Crystal & Symmetry & Case & Functional & Frequency at 50% cumulative lattice thermal conductivity [cm⁻¹] & Frequency at 90% cumulative lattice thermal conductivity [cm⁻¹] \\
\hline
BaAlGeF & P4/nmm, no. 129 & 300 K & DFT (r2SCAN) & 62 & 223 \\